At the HSE06@PBE level, the neutral O(i) defect in gallium oxide (Ga2O3) in P-1, No. 2 (30-atom host supercell) shows a calculated largest energy gap near the Fermi level of 3.483 eV and a calculated energy gap between occupied and unoccupied states of 3.483 eV. In experiments on undoped Ga2O3 (β, C2/m), the band gap is 4.85 eV.
According to DFT (PBEsol), Sn substituting for Sb (next to 2 Al and 2 In) in In2GaAlSb4 in Pmm2 (1 in 16) has a lattice parameter a of 4.468 Å, a length of lattice vector b of 8.898 Å, a c-axis lattice parameter of 6.361 Å, an average distance from the dopant site to its 4 nearest neighbors of 2.703 Å and a change in average atomic volume of -0.071 %.
According to DFT (PBEsol), a ZnSiPAs(11-20) slab in R3m, No. 160 (t_film = 7.8 Å) has an electron affinity of 4.85 eV.
According to DFT (PBEsol), a Cr2SbTe(11-20) slab in P-6m2, No. 187 (t_film = 6.0 Å) has an E_vac − E_F of 4.43 eV.
According to PET-MAD-S 1.6 (machine-learned potential), the neutral S(i) defect in zirconium silicon sulfide (ZrSiS) in P4/nmm, No. 129 (-2.4% biaxial (001) strain, 24-atom supercell, elemental reference states) has an E_form of 4.82 eV.
At the DFT (PBE) level, a B1 niobium carbide(001) slab (t_film = 4.5 Å) shows an E_vac − E_F of 3.38 eV. In the lab, NbC (Fm-3m) shows a work function of 3.8 eV.
According to DFT (PBE), a free-standing 2D crystal of TaWSe4 has a lattice parameter a of 3.404 Å, a length of lattice vector b of 5.902 Å and a thickness t measured between outermost atomic centres of 3.384 Å.
According to DFT (PBE), MoAu5 in P-3m1, No. 164 has a ρλ product along [001] of 7.697 10⁻¹⁶ Ω m².